Ag₅Mg (space group C2/m, #12) / DFT-PBEsol / mean atomic volume: 16.8 Å^3/atom
BaMoS4 (space group I41/a) / DFT-PBEsol / mean atomic volume: 27.2 Å^3/atom
In₂Ag₆Ni₃ (space group C2/m, #12) / MACE-MPA-0 (machine-learned potential) (remark: without LO-TO splitting) / highest optical phonon frequency at Γ: 168 cm⁻¹
YbTlBr₃ (space group Pm3̄m, #221) / DFT-HSE06 / compression modulus: 24 GPa
CI₃F₃Si (space group C2/m, #12) / HSE06+D3(BJ) / theoretical E_g (direct): 3.643 eV
AgCa₂LiP₂ (space group P6̄m2, #187) / DFT-r2SCAN / electron effective mass m*: 0.45 m_0
RuCuSi₂ (space group P4/mmm, #123), lattice fixed to that of CuRuAl₂ / DFT-PBEsol / density of states N(E) averaged over approximately E_F ± 0.4 eV: 0.436 states/eV per atom
Ni₅CoO₈ (space group F4̄3m, #216), (111) in-plane biaxial strain of -1% / DFT-PBEsol (remark: doubtful) / mean atomic volume: 9.2 Å^3/atom